Simulation summary

α-Si3N4 in P31c, V on Si's site, site 6c at 0.08 0.51 0
functional: HSE06
(+/0) donor level above the valence band: 1.30 eV
(+/0) donor level below the conduction band: 4.84 eV
(0/−) acceptor level above the valence band: 2.69 eV
(0/−) acceptor level below the conduction band: 3.44 eV
(−/2−) double acceptor level above the valence band: 5.58 eV
(−/2−) double acceptor level below the conduction band: 0.55 eV

ordered InAs0.875P0.125 in F-43m, missing phosphorus atom (V_P)
functional: r²SCAN+rVV10 with HSE06 band edges
remark: further charges may be stable
(+/0) donor level above the valence band: 0.53 eV
(+/0) donor level below the conduction band: 0.00 eV

indium antimonate in P21/c, substitutional promethium impurity at the indium site (Pm_In)
functional: r²SCAN with HSE06 band edges
remark: 4f levels left out
(+/0) donor level above the valence band: 0.56 eV
(+/0) donor level below the conduction band: 2.17 eV

BN in F-43m, Ge on B's site
functional: HSE06
remark: further charges may be stable
(+/0) donor level above the valence band: 5.69 eV
(+/0) donor level below the conduction band: 0.11 eV

ordered GeSe0.5S0.5 in Pmc21, substitutional gallium impurity at the germanium site (Ga_Ge), 2b position, fractional coordinates 0.5, 0.36, 0.25
functional: r²SCAN+rVV10 with HSE06 band edges
(+/0) donor level above the valence band: 0.40 eV
(+/0) donor level below the conduction band: 1.15 eV
(0/−) acceptor level above the valence band: 0.53 eV
(0/−) acceptor level below the conduction band: 1.02 eV

Sr3SnAs4 in Pnma, C on As's site, site 8d at 0.13 0.53 0.96
functional: r²SCAN+rVV10 with HSE06 band edges
(+/0) donor level above the valence band: 0.27 eV
(+/0) donor level below the conduction band: 0.88 eV
(0/−) acceptor level above the valence band: 0.30 eV
(0/−) acceptor level below the conduction band: 0.85 eV

monoclinic hafnia in P21/c, carbon–indium defect pair (C_O–In_Hf)
functional: HSE06
remark: the host may rearrange around C_O–In_Hf(+5)
(5+/3+) transition level above the valence band: 2.33 eV
(5+/3+) transition level below the conduction band: 3.36 eV

Ca4Ta2O9 in P21/c, Tm on Ca's site, site 2d at 0.5 0 0.5
functional: r²SCAN with HSE06 band edges
remark: further charges may be stable; 4f levels left out
(+/0) donor level above the valence band: 5.05 eV
(+/0) donor level below the conduction band: 0.53 eV